Calculated properties

A C interstitial in beta-gallium(III) oxide [C2/m] (1E20 defects/cm3, charge +4 each, free-carrier scattering off, lattice constants b < c < a) was studied in PBEsol (partly with r2SCAN force constants) + T-matrix and Boltzmann transport (remark: the same calculation in r2SCAN missed its lab check on dopants that give free carriers; the defect's scattering is probably a little low; rough, as a distortion around the defect is nearly unstable), where its lattice thermal conductivity along the a axis at 300 K equals 7.02 W m⁻¹ K⁻¹, its lattice thermal conductivity along the b axis at 300 K equals 10.2 W m⁻¹ K⁻¹ and its phonon thermal conductivity normal to the (001) plane at 300 K equals 9.04 W m⁻¹ K⁻¹.
Within r2SCAN + T-matrix and Boltzmann transport, H on C's site in 4H-SiC [P63mc] (4H polytype, quasi-cubic (k) C site, charge -1, H relaxed off the site, no free-carrier scattering, 1e20 defects/cm³, averaged over directions) (remark: this method missed its lab check on dopants that give free carriers; the defect's scattering is probably a little low; rough, as a distortion around the defect is nearly unstable) is found to have a lattice thermal conductivity κ_L at 300 K including only the force-constant perturbation of the defect of 99.1 W m⁻¹ K⁻¹.
A Ni interstitial in bixbyite indium(III) oxide (N_defect = 1e20 cm^-3, charge state +4, free-carrier scattering omitted) was studied in HSE06 (partly with r2SCAN force constants) + T-matrix and Boltzmann transport (remark: the same calculation in r2SCAN missed its lab check on dopants that give free carriers; the defect's scattering is probably a little low), where its LTC at 300 K with the defect modelled as massless and altering only the interatomic force constants equals 7.87 W m⁻¹ K⁻¹.
Ni at the Al position in aluminum nitride (charge state -2, 1 unpaired electron, free-carrier scattering neglected, defect concentration 1×10²⁰ cm⁻³, directionally averaged) was studied in r2SCAN + T-matrix and Boltzmann transport (remark: this method missed its lab check on dopants that give free carriers; the defect's scattering is probably a little low; leaves out scattering by the defect's spin or reorientation), where its lattice thermal conductivity κ_L at 300 K including only the force-constant perturbation of the defect equals 161 W m⁻¹ K⁻¹.
Zr at the Zn position in indium gallium zinc oxide [R3m] (modeled as ordered, q = +2 defects at 1E20/cm³, no phonon scattering by electrons or holes) was studied in r2SCAN + T-matrix and Boltzmann transport (remark: this method missed its lab check on dopants that give free carriers; the defect's scattering is probably a little low; the real, disordered material conducts heat much less well), where its phonon thermal conductivity parallel to the c-axis at T = 300 K equals 15.8 W m⁻¹ K⁻¹.
Within r2SCAN + T-matrix and Boltzmann transport, Cu at the Zn position in zinc(II) oxide (q = +1, S = 2/2, n_def = 1×10²⁰ cm⁻³, without phonon–carrier scattering, orientational average) (remark: this method missed its lab check on dopants that give free carriers; the defect's scattering is probably a little low; leaves out scattering by the defect's spin or reorientation; the change in the bonds probably reaches beyond the atoms calculated; sensitive to a small gap between the defect's levels) is found to have a lattice thermal conductivity κ_L at 300 K including only the force-constant perturbation of the defect of 39.3 W m⁻¹ K⁻¹.
Interstitial F in C [Fd-3m] (charge -1, no free-carrier scattering) was studied in PBEsol (partly with r2SCAN force constants) + T-matrix and Boltzmann transport (remark: the same calculation in r2SCAN missed its lab check on dopants that give free carriers; may not be converged in the phonon mesh; from a small supercell, whose images affect the defect strongly; rough, as an atom is too loosely held to be harmonic), where its lattice thermal conductivity κ_L (300 K, 1e17 defects/cm³) equals 2300 W m⁻¹ K⁻¹, its κ_L at 300 K with 1 × 10¹⁸ defects/cm³ equals 2220 W m⁻¹ K⁻¹, its lattice heat conductivity for 1 × 10¹⁹ defects per cubic centimeter at 300 K equals 1770 W m⁻¹ K⁻¹, its lattice thermal conductivity at 300 K for a defect concentration of 1 × 10²⁰ cm⁻³ equals 829 W m⁻¹ K⁻¹ and its lattice thermal conductivity (LTC) with 1 × 10^21 defects/cm^3 at T = 300 K equals 239 W m⁻¹ K⁻¹.
Within HSE06 (partly with r2SCAN force constants) + T-matrix and Boltzmann transport, N at the O position in m-hafnia (threefold-coordinated O site, charge state +4, 1 unpaired electron, N relaxed off-site into an interstitial–vacancy-like geometry, free-carrier scattering excluded, averaged over directions) (remark: the same calculation in r2SCAN missed its lab check on dopants that give free carriers; the defect's scattering is probably a little low; leaves out scattering by the defect's spin or reorientation; the host's anharmonic force constants fit less well than usual) is found to have a lattice thermal conductivity κ_L (300 K, 1e17 defects/cm³) of 13.0 W m⁻¹ K⁻¹, a κ_L at 300 K with 1 × 10¹⁸ defects/cm³ of 13.0 W m⁻¹ K⁻¹, a lattice heat conductivity for 1 × 10¹⁹ defects per cubic centimeter at 300 K of 12.5 W m⁻¹ K⁻¹, a lattice thermal conductivity at 300 K for a defect concentration of 1 × 10²⁰ cm⁻³ of 9.50 W m⁻¹ K⁻¹ and a lattice thermal conductivity (LTC) with 1 × 10^21 defects/cm^3 at T = 300 K of 4.56 W m⁻¹ K⁻¹.
Within r2SCAN + T-matrix and Boltzmann transport, a C interstitial in α-aluminum oxide (charge state -2, free-carrier scattering neglected, defect concentration 1 × 10²⁰ cm⁻³, directionally averaged) (remark: this method missed its lab check on dopants that give free carriers; the defect's scattering is probably a little low) is found to have a κ_ph at 300 K for a 20 nm phonon-boundary scattering length of 10.3 W m⁻¹ K⁻¹, a κ_ph at 300 K for a 100 nm phonon-boundary scattering length of 15.7 W m⁻¹ K⁻¹ and a κ_ph at 300 K for a 1000 nm phonon-boundary scattering length of 22.6 W m⁻¹ K⁻¹.